Computed values

With HISS, we obtain for Li3UO4 (I4/mmm) (+1% uniaxial strain along [100]) a total magnetic moment per atom of 0.12 μ_B/atom. With DFT (r2SCAN), we obtain for PtAlSi (P4/nmm) (on the lattice of PtGaSi) a ρph(300 K) in the ab plane of 12.08 micro-ohm cm, a ρc (phonon-limited, 300 K) of 19.34 micro-ohm cm, an e-ph coupling constant of 0.566 and an electron mean free path λ (300 K) of 9.457 nm.